Simulation summary

Crystal & Space group & System & Functional & Remark & Result \\
\hline
Cr3Ge & Pm-3n & -3% biaxial strain in the (001) plane & MS2 & - & density of states within about 0.2 eV of the Fermi level 0.698 states/eV per atom; energy relative to the unstrained cell 38.89 meV/atom; mean in-plane stress, positive in tension -18.91 GPa \\
TlGaPBi & Cc & - & r2SCAN+D3(BJ) & - & density of states within about 0.2 eV of the Fermi level 0.023 states/eV per atom \\
PtIn4 & Pm-3m & on the lattice of CoIn4 & r²SCAN & - & density of states within about 0.2 eV of the Fermi level 0.423 states/eV per atom; Drude plasma energy (mean over directions) 6.312 eV; resistivity times mean free path, ρλ (mean over directions) 12.14 10⁻¹⁶ Ω m² \\
Sr2IrPtIn4 & Amm2, orthorhombic & on the lattice of Sr2CoIrIn4 & LDA & - & density of states within about 0.2 eV of the Fermi level 0.500 states/eV per atom \\
Mn3HgS2Se2 & R3m, rhombohedral & - & optB86b-vdW & not the ground state & density of states within about 0.2 eV of the Fermi level 0.285 states/eV per atom; spin polarisation near the Fermi level -73.53 %; largest spin moment on one atom 4.338 μB \\
BiInSb2Te6 & Imm2, orthorhombic & - & WC & - & density of states within about 0.2 eV of the Fermi level 0.460 states/eV per atom \\
BeZnPb2As4 & I-42m, tetragonal & - & WC & - & density of states within about 0.2 eV of the Fermi level 0.079 states/eV per atom \\
Ru2NiAl3 & P-3m1, trigonal & at 7.5 GPa & WC+SOC & - & density of states within about 0.2 eV of the Fermi level 0.224 states/eV per atom \\
Sc3CuAl2 & P4/mmm, tetragonal & - & HISS & - & density of states within about 0.2 eV of the Fermi level 0.387 states/eV per atom \\
NbRh & P2_1/m, monoclinic & - & HSE06 & - & density of states within about 0.2 eV of the Fermi level 0.545 states/eV per atom; mean Fermi velocity 5.847 10⁵ m/s \\
SnGe3 & P-4m2, tetragonal & - & PBEsol & - & density of states within about 0.2 eV of the Fermi level 0.060 states/eV per atom \\
V2C (divanadium carbide) & R-3m, rhombohedral & - & r2SCAN+rVV10 & - & density of states within about 0.2 eV of the Fermi level 0.869 states/eV per atom; mean Fermi velocity 2.421 10⁵ m/s \\
LaCo & R-3m, rhombohedral & - & MS-PBEl & doubtful: the average over energy may be far from the value at the Fermi level itself, and can even change the other way & density of states within about 0.2 eV of the Fermi level 1.325 states/eV per atom \\
LaPdCuGa & R3m, rhombohedral & - & vdW-DF2 & - & density of states within about 0.2 eV of the Fermi level 0.695 states/eV per atom; mean Fermi velocity 4.238 10⁵ m/s \\
MnNi3S4 & P-43m, cubic & -0.75% biaxial strain in the (110) plane & LAK & - & density of states within about 0.2 eV of the Fermi level 0.557 states/eV per atom \\
SnPt2Se6 & P-3m1, trigonal & +0.5% biaxial strain in the (0001) plane & OFR2 & - & density of states within about 0.2 eV of the Fermi level 0.110 states/eV per atom \\